{"formula": "Pca2₁ HfO₂ with 6.25% Sn on the cation sites", "case": "zero stress, single Hf₃₀Sn₂O₆₄ SQS, homogeneous polarization switching via Pbcm, O ions crossing the cation planes", "xc": "DFT (r2SCAN)", "remark": "not checked against measurements", "barrier height for polarization switching [meV per formula unit]": 180.7, "energy of the polarization-reversed state with respect to the starting state, for a fixed dopant arrangement [meV per formula unit]": 0.1, "Ps along c (ΔP/2) [μC cm⁻²]": 71.2}
{"formula": "wurtzite Al0.83Sc0.17N with La on 2.08% of the cation sites", "case": "stress-free, one quasi-random Al39Sc8LaN48 cell, lowest unconstrained path found for polarization reversal in 48 formula units", "xc": "r2SCAN+rVV10", "remark": "not checked against measurements", "barrier height for polarization switching [meV per formula unit]": 73.1}
{"formula": "wurtzite-structure GaN", "case": "(0001) film, +3% biaxial strain, lowest-barrier unconstrained switching path found, 48 f.u.", "xc": "HSE06 on r2SCAN+rVV10 geometries", "remark": "not checked against measurements", "barrier height for polarization switching [meV per formula unit]": 101.6}
{"formula": "Pca2₁ HfO₂ with 6.25% Si on the cation sites", "case": "Hf₃₀Si₂O₆₄ SQS (one configuration), (111) film strained biaxially by +1%, collective polarization reversal, o-t-o path", "xc": "DFT (r2SCAN)", "remark": "not checked against measurements; the tetragonal structure is distorted", "barrier height for polarization switching [meV per formula unit]": 15.5, "energy of the polarization-reversed state with respect to the starting state, for a fixed dopant arrangement [meV per formula unit]": -2.0, "Ps along c (ΔP/2) [μC cm⁻²]": 33.0}